First-principles data

r2SCAN meta-GGA gives Mg-Si co-doped wurtzite Al<sub>0.75</sub>Sc<sub>0.25</sub>N with 2.08% Mg and 2.08% Si on the cation sites (zero external stress, single Al<sub>34</sub>Sc<sub>12</sub>SiMgN<sub>48</sub> SQS cell, lowest-lying free (unconstrained) switching path found, 48-f.u. cell) (remark: not checked against measurements) a polarization reversal barrier of 72.6 meV per formula unit.
HSE06 on r2SCAN+rVV10 geometries predicts that wz-Al<sub>0.75</sub>Sc<sub>0.25</sub>N containing substitutional C and O at anion-site fractions of 2.08% and 2.08%, respectively (zero external stress, single Al<sub>36</sub>Sc<sub>12</sub>CN<sub>46</sub>O SQS cell, lowest-lying free (unconstrained) switching path found, 48-f.u. cell) (remark: not checked against measurements) has a polarization reversal barrier of 65.7 meV per formula unit.
HSE06 on r2SCAN+rVV10 geometries predicts that Pca2₁ ZrO<sub>2</sub> with 3.12% Sc on cation sites and 1.56% Cl on anion sites (unstressed, one Zr<sub>31</sub>ScO<sub>63</sub>Cl SQS, uniform polarization inversion, SA-type oxygen displacement across the cation planes, Pbcm structure on the path) (remark: not checked against measurements) has a polarization reversal barrier of 145.7 meV per formula unit.
DFT-LDA gives Pca2₁ HfO<sub>2</sub> with 12.5% Ce on the cation sites (film orientation (001), biaxial strain +2%, one Hf<sub>28</sub>Ce<sub>4</sub>O<sub>64</sub> SQS, switching path: uniform, via Pbcm, oxygen through the cation planes) (remark: not checked against measurements) a polarization reversal barrier of 156.8 meV per formula unit, an energy of the switched state relative to the initial state, with the dopant sites unchanged of -0.3 meV per formula unit and a P<sub>s</sub> = ΔP/2 along the c axis of 72.0 μC cm⁻².
r2SCAN+rVV10 predicts that polar orthorhombic (Pca21) Hf0.5Zr0.5O2 with Ba on 3.12% of the cation sites and compensating vacancies on 1.56% of the O sites ((001) film at -2% biaxial strain, one quasi-random Zr16Hf15BaO63 cell, uniform polarization reversal with the polar and spacer layers swapping roles) (remark: not checked against measurements) has a polarization reversal barrier of 80.1 meV per formula unit, an energy of the switched state relative to the initial state, with the dopant sites unchanged of 38.8 meV per formula unit and a P<sub>s</sub> = ΔP/2 along the c axis of 55.4 μC cm⁻².
DFT (PBEsol) predicts that lutetium-doped HfO<sub>2</sub> in the polar Pca2_1 phase, Lu on 6.25% of cation sites with compensating V_O on 1.56% of O sites ((111) thin film, 0% epitaxial strain, one Hf<sub>30</sub>Lu<sub>2</sub>O<sub>63</sub> SQS supercell, lowest unconstrained path found for ferroelectric switching of 32 f.u.) (remark: not checked against measurements) has a polarization reversal barrier of 43.5 meV per formula unit.
r2SCAN meta-GGA predicts that polar orthorhombic (Pca21) HfO2 with Sr on 3.12% of the cation sites and W on 3.12% of the cation sites (stress-free, one quasi-random Hf30SrWO64 cell, uniform polarization reversal with oxygen crossing the cation planes, through Pbcm) (remark: not checked against measurements) has a polarization reversal barrier of 171.1 meV per formula unit, an energy of the switched state relative to the initial state, with the dopant sites unchanged of 1.5 meV per formula unit and a P<sub>s</sub> = ΔP/2 along the c axis of 70.0 μC cm⁻².
DFT-LDA gives Hf<sub>0.5</sub>Zr<sub>0.5</sub>O<sub>2</sub> in the polar orthorhombic Pca2_1 phase ((011) film with ε<sub>xx</sub> = ε<sub>yy</sub> = 0% in the film plane, one Hf<sub>16</sub>Zr<sub>16</sub>O<sub>64</sub> SQS supercell, homogeneous reversal, former spacer layers carrying the polarization afterwards and former polar layers acting as spacers) (remark: not checked against measurements) a polarization reversal barrier of 60.0 meV per formula unit and a P<sub>s</sub> = ΔP/2 along the c axis of 56.6 μC cm⁻².
HSE06 on r2SCAN+rVV10 geometries gives polar orthorhombic (Pca21) Hf0.5Zr0.5O2 with Zn on 3.12% of the cation sites and compensating vacancies on 1.56% of the O sites ((001) film at 0% biaxial strain, one quasi-random Zr16Hf15ZnO63 cell, uniform polarization reversal with oxygen crossing the cation planes, through Pbcm) (remark: not checked against measurements) a polarization reversal barrier of 172.0 meV per formula unit.
DFT-LDA predicts that wurtzite GaN with Be on 25% of the cation sites and Hf on 25% of the cation sites (stress-free, one quasi-random Ga24Be12Hf12N48 cell, lowest unconstrained path found for polarization reversal in 48 formula units) (remark: not checked against measurements) has a polarization reversal barrier of 65.0 meV per formula unit.
r2SCAN meta-GGA predicts that vacancy-compensated, anion-doped Pca2₁ Hf<sub>0.5</sub>Zr<sub>0.5</sub>O<sub>2</sub> with N on 3.12% of anion sites and 1.56% of O sites empty ((001) film with ε<sub>xx</sub> = ε<sub>yy</sub> = -2% in the film plane, one Hf<sub>16</sub>Zr<sub>16</sub>O<sub>61</sub>N<sub>2</sub> SQS supercell, homogeneous reversal, former spacer layers carrying the polarization afterwards and former polar layers acting as spacers) (remark: not checked against measurements) has a polarization reversal barrier of 69.8 meV per formula unit, an energy of the switched state relative to the initial state, with the dopant sites unchanged of 39.9 meV per formula unit and a P<sub>s</sub> = ΔP/2 along the c axis of 56.0 μC cm⁻².
r2SCAN meta-GGA gives beryllium-doped ZrO<sub>2</sub> in the polar Pca2_1 phase, Be on 3.12% of cation sites with compensating V_O on 1.56% of O sites (film orientation (001), biaxial strain 0%, one Zr<sub>31</sub>BeO<sub>63</sub> SQS, switching path: uniform, via Pbcm, oxygen through the cation planes) (remark: not checked against measurements) a polarization reversal barrier of 154.5 meV per formula unit, an energy of the switched state relative to the initial state, with the dopant sites unchanged of 15.1 meV per formula unit and a P<sub>s</sub> = ΔP/2 along the c axis of 72.5 μC cm⁻².
r2SCAN meta-GGA predicts that Ca-Si co-doped wurtzite AlN with 16.7% Ca and 16.7% Si on the cation sites ((0001) thin film, 0% epitaxial strain, one Al<sub>32</sub>Ca<sub>8</sub>Si<sub>8</sub>N<sub>48</sub> SQS supercell, lowest unconstrained path found for ferroelectric switching of 48 f.u.) (remark: not checked against measurements) has a polarization reversal barrier of 63.0 meV per formula unit.
DFT (PBEsol) gives Pca2₁ Hf<sub>0.25</sub>Zr<sub>0.75</sub>O<sub>2</sub> with 6.25% Ti on the cation sites (mechanically free, single SQS configuration Zr<sub>23</sub>Hf<sub>7</sub>Ti<sub>2</sub>O<sub>64</sub>, uniform polarization flip, spacer layers turn polar and polar layers turn into spacers) (remark: not checked against measurements; another path to the same state is lower) a polarization reversal barrier of 80.1 meV per formula unit.
DFT-LDA gives Zn-Ti co-doped wurtzite GaN with 16.7% Zn and 16.7% Ti on the cation sites ((0001) thin film, +2% epitaxial strain, one Ga<sub>32</sub>Zn<sub>8</sub>Ti<sub>8</sub>N<sub>48</sub> SQS supercell, lowest unconstrained path found for ferroelectric switching of 48 f.u.) (remark: not checked against measurements) a polarization reversal barrier of 87.6 meV per formula unit.
DFT (PBEsol) gives wurtzite ZnO doped with 25% Mn on the cation sites (zero external stress, single Zn<sub>36</sub>Mn<sub>12</sub>O<sub>48</sub> SQS cell, lowest-lying free (unconstrained) switching path found, 48-f.u. cell) (remark: not checked against measurements; an electronic state is unsure; a structure has almost no gap, so the k-mesh may be too coarse) a polarization reversal barrier of 55.9 meV per formula unit.
DFT (PBEsol) predicts that Li-Hf co-doped wurtzite GaN with 2.08% Li and 4.17% Hf on the cation sites (no applied stress, one quasirandom Ga<sub>45</sub>Hf<sub>2</sub>LiN<sub>48</sub> supercell, single-domain homogeneous reversal by way of the h-BN-type structure) (remark: not checked against measurements) has a polarization reversal barrier of 393.4 meV per formula unit, an energy of the switched state relative to the initial state, with the dopant sites unchanged of -1.0 meV per formula unit and a P<sub>s</sub> = ΔP/2 along the c axis of 131.4 μC cm⁻².
DFT (PBEsol) predicts that polar orthorhombic (Pca21) Hf0.5Zr0.5O2 with Mg on 6.25% of the cation sites and compensating vacancies on 3.12% of the O sites ((111) film at -2% biaxial strain, one quasi-random Hf15Zr15Mg2O62 cell, lowest unconstrained path found for polarization reversal in 32 formula units) (remark: not checked against measurements) has a polarization reversal barrier of 16.3 meV per formula unit.
DFT (PBEsol) predicts that wurtzite GaN with Mg on 16.7% of the cation sites and Si on 16.7% of the cation sites ((0001) film at 0% biaxial strain, one quasi-random Ga32Mg8Si8N48 cell, uniform polarization reversal through the layered hexagonal structure) (remark: not checked against measurements) has a polarization reversal barrier of 498.3 meV per formula unit, an energy of the switched state relative to the initial state, with the dopant sites unchanged of 2.6 meV per formula unit and a P<sub>s</sub> = ΔP/2 along the c axis of 134.0 μC cm⁻².
DFT-LDA gives wurtzite-phase AlN in which 25% of the cations are replaced by magnesium and 25% by zirconium, with every second basal cation layer left undoped (unstressed, Al<sub>24</sub>Mg<sub>12</sub>Zr<sub>12</sub>N<sub>48</sub> simulation cell, polarization switching of 48 f.u. along the lowest unconstrained path identified) (remark: not checked against measurements) a polarization reversal barrier of 22.4 meV per formula unit.
r2SCAN+rVV10 predicts that Pca2₁ ZrO<sub>2</sub> with 6.25% Sc on cation sites and 3.12% H on anion sites (mechanically free, single SQS configuration Zr<sub>30</sub>Sc<sub>2</sub>O<sub>62</sub>H<sub>2</sub>, uniform polarization flip, spacer layers turn polar and polar layers turn into spacers) (remark: not checked against measurements; the band's highest image may be no saddle; another path to the same state is lower) has a polarization reversal barrier of 119.3 meV per formula unit.
r2SCAN+rVV10 gives polar orthorhombic (Pca21) ZrO2 with Mg on 3.12% of the cation sites and W on 3.12% of the cation sites (stress-free, one quasi-random Zr30MgWO64 cell, uniform polarization reversal with the polar and spacer layers swapping roles) (remark: not checked against measurements; the band's highest image may be no saddle; another path to the same state is lower) a polarization reversal barrier of 85.6 meV per formula unit.
r2SCAN+rVV10 predicts that gadolinium-doped HfO<sub>2</sub> in the polar Pca2_1 phase, Gd on 6.25% of cation sites with compensating V_O on 1.56% of O sites (film orientation (111), biaxial strain -3%, one Hf<sub>30</sub>Gd<sub>2</sub>O<sub>63</sub> SQS, switching path: uniform, via Pbcm, oxygen through the cation planes) (remark: not checked against measurements) has a polarization reversal barrier of 135.3 meV per formula unit, an energy of the switched state relative to the initial state, with the dopant sites unchanged of 11.4 meV per formula unit, a P<sub>s</sub> = ΔP/2 along the c axis of 65.1 μC cm⁻² and an out-of-plane spontaneous polarization of 39.3 μC cm⁻².
DFT-LDA gives polar orthorhombic (Pca21) HfO2 with Y on 6.25% of the cation sites and compensating vacancies on 1.56% of the O sites ((111) film at -3% biaxial strain, one quasi-random Hf30Y2O63 cell, uniform polarization reversal with the polar and spacer layers swapping roles) (remark: not checked against measurements) a polarization reversal barrier of 45.4 meV per formula unit, an energy of the switched state relative to the initial state, with the dopant sites unchanged of 20.4 meV per formula unit and a P<sub>s</sub> = ΔP/2 along the c axis of 56.9 μC cm⁻².